{"compound": "GeN8Si3Sn2", "space_group": "Pm, #6", "method": "r2SCAN", "static permittivity": 10}
{"compound": "Cu3Au-type HfRh3", "system": "Ti atom occupying a Hf lattice site, 1 in 8", "method": "r2SCAN", "lattice constant a [Å]": 3.905, "mean distance from the doped site to its 12 nearest neighbours [Å]": 2.723, "change in volume per atom [%]": -0.862}